Computed values

* Ag2SnSeS2 (space group Cmc2_1): a fit to the RPA's screening (on r2SCAN's bands) inverse range of the screening 1.21 Å⁻¹
* CuNiSbS3 (space group P212121): a fit to the RPA's screening (on r2SCAN's bands) inverse range of the screening 1.28 Å⁻¹
* AgHg2AlSe4 (space group I-42m): a fit to the RPA's screening (on r2SCAN's bands) inverse range of the screening 1.18 Å⁻¹
* Mg28HgCd2ZnO32 (space group I4/mmm): a fit to the RPA's screening (on r2SCAN's bands) inverse range of the screening 1.42 Å⁻¹
* ScSbS3 (space group Pnma): a fit to the RPA's screening (on r2SCAN's bands) inverse range of the screening 1.26 Å⁻¹
* AgGaTeSe (space group I212121): a fit to the RPA's screening (on r2SCAN's bands) inverse range of the screening 1.18 Å⁻¹
* KBe4P3 (space group P4/mmm): a fit to the RPA's screening (on r2SCAN's bands) inverse range of the screening 1.26 Å⁻¹
* KAgSe (space group P4/nmm): a fit to the RPA's screening (on r2SCAN's bands) inverse range of the screening 1.23 Å⁻¹
* Ca2CdAs2 (space group Cmc2_1): a fit to the RPA's screening (on r2SCAN's bands) inverse range of the screening 1.20 Å⁻¹
* chalcopyrite CuBSe2 (space group I-42d): a fit to the RPA's screening (on r2SCAN's bands) inverse range of the screening 1.32 Å⁻¹
* InS (indium monosulfide) (space group Pnnm): a fit to the RPA's screening (on r2SCAN's bands) inverse range of the screening 1.22 Å⁻¹
* Ag2HgO2 (space group P43212): a fit to the RPA's screening (on r2SCAN's bands) inverse range of the screening 1.34 Å⁻¹
* Rb2Ga2B2P4O16(OH)2 (space group P1): a fit to the RPA's screening (on r2SCAN's bands) inverse range of the screening 1.43 Å⁻¹
* AlAsO3 (aluminum arsenite) (space group R-3): a fit to the RPA's screening (on r2SCAN's bands) inverse range of the screening 1.35 Å⁻¹
* Sr3TeO6 (strontium orthotellurate) (space group P2_1/c): a fit to the RPA's screening (on r2SCAN's bands) inverse range of the screening 1.41 Å⁻¹
* Zn2AuAlS4 (space group I-42m): a fit to the RPA's screening (on r2SCAN's bands) inverse range of the screening 1.28 Å⁻¹